Simulation summary

DFT-r2SCAN run on BaAg2MnO6 (space group P1) (remark: the magnetic order is undecided) finished: maximum local moment m_max = 1.10 Bohr magnetons, volume magnetization μ0M = 0.08 T, magnitude of the spin polarization at the Fermi level = 99 %, energy advantage of parallel spin alignment over the best alternative arrangement = 0.0 meV per magnetic atom
DFT-r2SCAN run on Ti2GeO2 (space group P63/mmc) finished: maximum local moment m_max = 0.47 Bohr magnetons, volume magnetization μ0M = 0.00 T, magnitude of the spin polarization at the Fermi level = 0.00 %, energy advantage of parallel spin alignment over the best alternative arrangement = -28 meV per magnetic atom